Computed values

We ran optB88-vdW//r²SCAN+rVV10 on the reaction C6H4N3* + H2 → benzotriazole + H* at a full inhibitor layer of benzotriazole (bound by benzotriazole → C6H4N3* + ½ H2; 5.0 per nm²) on clean TiN(100) (supercell area of 1.78 nm²) (remark: r2SCAN+rVV10 missed its lab check on layers' densities and losses) and found that its barrier height measured from the adsorbed state is 0.57 eV, its apparent activation energy relative to the separated reactants is 0.43 eV, its final-state energy with products adsorbed, relative to reactants at infinite separation is -0.06 eV, its energy of the separated products relative to the separated reactants is 1.94 eV and its by-product desorption energy is 2.01 eV.
We ran transition-state theory on HSE06-D3(BJ)//r²SCAN+rVV10 on the reaction HfCl4 → HfCl3* + Cl* at a full inhibitor layer of isopropanol (bound by iPrOH + OH* → C3H7O* + H2O; 5.0 per nm²) on OH-terminated amorphous HfO2 (6.7 OH nm⁻²) (in-plane cell area 1.19 nm², pressure of the gas 10 Pa) (remark: not checked against measurements; from a constrained structure, not a true saddle; includes a rearrangement of the surface; one patch of a glass that a learned potential made; other bonds change too; the product can fall back, so it assumes a further step that takes 1 s; with estimated vibrations) and found that its log10(net TOF / s⁻¹) at 150 °C, without competing reactions is -10.4, its log10(net TOF / s⁻¹) at 250 °C, without competing reactions is -8.7 and its log10(net TOF / s⁻¹) at 350 °C, without competing reactions is -7.7.
We ran r²SCAN+rVV10 on the reaction Hf(NMe2)4 → Hf(NMe2)3* + NMe2* (Hf(NMe2)4 = tetrakis(dimethylamido)hafnium) at a full inhibitor layer of butyltrihydroxysilane (bound by Si(nBu)(OH)3 → SiC4H11O3* + ½ H2; 5.1 per nm²), less one molecule per cell, on clean Ru(0001) surface (supercell area of 1.57 nm²) (remark: not checked against measurements; from a constrained structure, not a true saddle; the reference layer relaxed to a lower form) and found that its apparent activation energy relative to the separated reactants is 2.98 eV, its barrier height measured from the adsorbed state is 3.61 eV and its increase in TS energy caused by the inhibitor, relative to the uninhibited surface, each at its best site is 6.17 eV.
We ran transition-state theory on optB88-vdW//r²SCAN+rVV10 on tricarbonyl(cycloheptatriene)molybdenum adsorbed on amorphous WO3 with 4.1 OH per nm² (a model of tungsten's native oxide) (1.46 nm² cell, gas at 10 Pa) (remark: not checked against measurements; one patch of a glass that a learned potential made) and found that its log10 of the equilibrium fractional coverage by the intact molecule at 250 °C, ignoring reactions is -5.1.
We ran optB88-vdW//r²SCAN+rVV10 on the reaction Mo(CO)3(cht·H)* + H2 → MoH(CO)3(cht·H)* + H* (with that H on an atom that held the fragment) on methylated amorphous SiO2 (a model of SiOCH), with 2.8 Si-CH3 and 1.4 OH per nm², carrying the product of O-H* + Mo(cht)(CO)3 → O-Mo(CO)3(cht·H)* (supercell area of 1.45 nm²) (remark: not checked against measurements; a higher saddle may lie on the way; one patch of a glass that a learned potential made; the precursor's own reaction is doubtful; the slab may have a lower form) and found that its barrier height measured from the adsorbed state is 1.04 eV and its apparent activation energy relative to the separated reactants is 0.94 eV.
When MoO2Cl2 adsorbed on a full inhibitor layer of aniline (bound by aniline + OH* → C6H6N* + H2O; 3.6 per nm²), less one molecule per cell, on native cobalt oxide, modelled as wurtzite CoO(0001) with 5.7 bridging OH/nm² (supercell area of 1.40 nm²) is calculated with transition-state theory on HSE06-D3(BJ)//r²SCAN+rVV10 (remark: not checked against measurements; with estimated vibrations), the Arrhenius E_des for intact molecular desorption at 400 °C is 2.09 eV, the common logarithm of k_des in s⁻¹ for the molecularly adsorbed species leaving intact at 250 °C is -2.5, the common logarithm of k_des in s⁻¹ for the molecularly adsorbed species leaving intact at 400 °C is 2.1 and the common logarithm of k_des in s⁻¹ for the molecularly adsorbed species leaving intact at 550 °C is 4.9.
We ran transition-state theory on optB88-vdW//r²SCAN+rVV10 (no better than guessing on published processes) on the initial uptake of bis(N,N'-diisopropylacetamidinato)manganese with no inhibitor on bare TiN(100) versus amorphous Si3N4 with 4.3 NH2 and 4.3 NH per nm² (precursor at 10 Pa) (remark: r2SCAN+rVV10 missed its lab check on sticking probabilities; first steps on ideal surfaces, not a film's selectivity; one patch of a glass that a learned potential made; the slab has a lower form; this approach missed its lab check on selectivity; uptake on Si3N4 may be too high; uptake on TiN(100) may be too high) and found that its log10 of the uptake rate ratio, TiN(100) versus Si3N4, 150 °C is 1.1, its log10 of the uptake rate ratio, TiN(100) versus Si3N4, 250 °C is 1.2 and its log10 of the uptake rate ratio, TiN(100) versus Si3N4, 350 °C is 1.2.
When the reaction C4H7O2* + H2O → nPrCOOH + OH* at a full inhibitor layer of butanoic acid (bound by nPrCOOH + NH2* → C4H7O2* + NH3; 4.3 per nm²) on amorphous Si3N4 with 4.3 NH2 and 4.3 NH per nm² (1.16 nm² cell, gas at 10 Pa) is calculated with transition-state theory on HSE06-D3(BJ)//r²SCAN+rVV10 (remark: r2SCAN+rVV10 missed its lab check on layers' densities and losses; a higher saddle may lie on the way; a lower path may exist; an unconfirmed saddle; its edge-sharing tetrahedra may be unusually reactive; one patch of a glass that a learned potential made; the slab has a lower form; with estimated vibrations), the activation energy of the reaction from the adsorbed state, from the local Arrhenius slope at 250 °C is 1.00 eV, the log10[k(250 °C)/s⁻¹] for the adsorbed precursor state reacting is 5.0, the log10(k_rev/s⁻¹) at 250 °C is 6.5 and the log10 of the fraction of impinging molecules that react at 250 °C is -5.7.
We ran transition-state theory on ωB97M-V//r²SCAN+rVV10 on the reaction [C4H9S]* + Zr(NMe2)4 → NMe2* + [C4H9S]Zr(NMe2)3 (Zr(NMe2)4 = tetrakis(dimethylamido)zirconium) at a full inhibitor layer of butanethiol (bound by BuSH + OH* → C4H9S* + H2O; 3.0 per nm²) on hydroxylated monoclinic ZrO2(-111), with 4.5 bridging OH per nm² (1.33 nm² cell, gas at 10 Pa) (remark: not checked against measurements; no saddle was found; the adsorbed product is only the whole precursor, with a bridging ligand; the products lie above the transition state; with estimated vibrations) and found that its log10(net TOF / s⁻¹) at 150 °C, without competing reactions is -5.9, its log10(net TOF / s⁻¹) at 250 °C, without competing reactions is -4.1 and its log10(net TOF / s⁻¹) at 350 °C, without competing reactions is -2.8.
When the reaction C2H3O2* + H2O → AcOH + OH* at a full inhibitor layer of acetic acid (bound by AcOH + OH* → C2H3O2* + H2O; 4.1 per nm²) on amorphous MoO3 with 4.1 OH per nm² (a model of molybdenum's native oxide) (1.46 nm² cell) is calculated with r²SCAN+rVV10 (remark: this method missed its lab check on layers' densities and losses; one patch of a glass that a learned potential made), the energy of the separated products relative to the separated reactants is -0.29 eV.
We ran optB88-vdW//r²SCAN+rVV10 on MoO2Cl2 adsorbed on a full inhibitor layer of (dimethylamino)trimethylsilane (bound by SiMe3(NMe2) → SiC5H14N* + ½ H2; 2.0 per nm²), less one molecule per cell, on clean β-Mo2N-type tetragonal W2N(001) (supercell area of 1.46 nm²) (remark: not checked against measurements; a better pose may have been missed; its electronic state is in doubt; the slab has a lower form) and found that its adsorption energy of the intact molecule, negative when bound is -5.17 eV.
When the reaction C2F3O2* + H2O → CF3COOH + OH* at a full inhibitor layer of CF3COOH (bound by CF3COOH → C2O2F3* + ½ H2; 6.1 per nm²) on bare Cu(111) (1.48 nm² cell, gas at 10 Pa) is calculated with transition-state theory on optB88-vdW//r²SCAN+rVV10 (remark: r2SCAN+rVV10 missed its lab check on layers' densities and losses; includes a rearrangement of the surface), the log10(net TOF / s⁻¹) at 150 °C, without competing reactions is -1.2, the log10(net TOF / s⁻¹) at 250 °C, without competing reactions is 0.1, the log10(net TOF / s⁻¹) at 350 °C, without competing reactions is 0.6 and the log10(net TOF / s⁻¹) at 450 °C, without competing reactions is 0.7.